r2SCAN + spin-orbit coupling predicts that holes in Ba6TeSe2S3 [C2/m] has a thermoelectric power at 900 K and a carrier density of 1e+18 cm⁻³ of 635 μV/K, a thermoelectric power at 900 K and a carrier density of 1e+19 cm⁻³ of 438 μV/K, a thermoelectric power at 900 K and a carrier density of 1e+20 cm⁻³ of 245 μV/K and a thermoelectric power at 900 K and a carrier density of 1e+21 cm⁻³ of 97 μV/K.